- Sc2Rh2Zn (Immm, no. 71): MS-PBEl electronic density of states near the Fermi level (within about 0.2 eV) 0.498 states/eV per atom
- BaPdTe (I4_1md, no. 109): DFT-PBEsol volume 28.3 Å^3/atom
- K3H3Br2ClI3 (P1): DFT-PBEsol B0 6 GPa
- YAgOS (R-3m, no. 166): DFT-PBEsol lowest optical-branch frequency at the BZ center (negative for an imaginary mode) 77.37 cm^-1
- PbZnS2 (Pmn2_1, no. 31): DFT-HSE06 lowest optical-branch frequency at the BZ center (negative for an imaginary mode) 30.84 cm^-1
- MgTiIrZn (F-43m, no. 216): DFT-r2SCAN electronic density of states near the Fermi level (within about 0.2 eV) 0.708 states/eV per atom, mean magnitude of the group velocity on the Fermi surface 3.442 10⁵ m/s, ħω_p (directional average) 4.051 eV, direction-averaged ρλ 11.16 10⁻¹⁶ Ω m²
- RbK2InCl4 (P2/m, no. 10): PET-OMAD-S (machine-learned potential) (remark: without LO-TO splitting) ω_max(Γ) 148 cm^-1
- IrRhP2S2 (P2_1, no. 4): DFT-PBEsol electron band mass 0.78 m0